Simulation summary

cubic Al(100) contact to tetragonal HfO₂(001) / r²SCAN+rVV10 with HSE06 band edges (remark: this method failed a lab check: a barrier's change between two metals on one substrate) / φBn: 1.26 eV / φBp: 5.04 eV; vs lab value: Al on HfO2: Schottky barrier for electrons 2.3 eV (film, zero-field, Al/HfO2/SiO2/Si stack, internal photoemission)
Fe(110) on Ga2O3(11−20) (corundum structure) / r²SCAN+rVV10 with HSE06 band edges / φBn: 0.80 eV
cubic NiSi₂(111) contact to orthorhombic BaZnOS(001) / r²SCAN+rVV10 with HSE06 band edges (remark: this method failed a lab check: a barrier's change between two metals on one substrate) / φBn: 2.50 eV / φBp: 0.87 eV
film of CuZn(110) on SnO2-ended BaSnO₃(001) / r²SCAN+rVV10 (remark: this method failed a lab check: a work of adhesion's change between two substrates) / work of separation W_sep: 1.52 J/m^2 / Wad (capped at 2γ_metal): 1.52 J/m^2 / angle of contact: 93 °
monolayer MoSi₂N₄ supported on Pt₃Sn(111) / r²SCAN+rVV10 with HSE06 band edges (remark: this method failed a lab check: a barrier's change between two contacts, against spectra) / φBn: 0.698 eV / φBp: 1.679 eV
film of Pb(111) on KBr(001) / r²SCAN+rVV10 (remark: this method failed a lab check: a work of adhesion's change between two substrates) / work of separation W_sep: 0.24 J/m^2 / Wad (capped at 2γ_metal): 0.24 J/m^2 / angle of contact: 119 °
monolayer h-BN on Ti(10-11) / r²SCAN+rVV10 / work of adhesion W_adh for rigid separation: 2.042 J/m^2 / interlayer distance: 2.247 angstrom / contact work function: 4.158 eV / VL shift on addition of the two-dimensional layer: -0.825 eV
In0.5Ga0.5As/GaAs0.1875Sb0.8125 on InP(001) / HSE06 + SOC / conduction-band edge of GaAs₀.₁₈₇₅Sb₀.₈₁₂₅ above that of In₀.₅Ga₀.₅As: 0.642 eV / valence-band edge of In₀.₅Ga₀.₅As above that of GaAs₀.₁₈₇₅Sb₀.₈₁₂₅: -0.664 eV / computed band gap of In₀.₅Ga₀.₅As: 0.652 eV / computed band gap of GaAs₀.₁₈₇₅Sb₀.₈₁₂₅: 0.630 eV
hexagonal YbSi₂(11-20)/rhombohedral RbLuSe₂(0001) / r²SCAN+rVV10 (remark: this method failed a lab check: work of separation) / work of separation W_sep: 0.45 J/m^2
monoclinic Hf₂Te(100)/tetragonal Pr₂O₂Te(103) / r²SCAN+rVV10 (remark: this method failed a lab check: work of separation) / work of separation W_sep: 1.30 J/m^2
largely disordered PbRu on top of amorphous HfO₂, with 7 O/nm² at the interface / r²SCAN with HSE06 band edges (remark: a learned potential made the glass; doubtful) / φBp: 3.019 eV
film of TiSb on ZnO(0001) / r²SCAN with HSE06 band edges (remark: this method failed its lab check) / φBn: -0.79 eV / φBp: 3.29 eV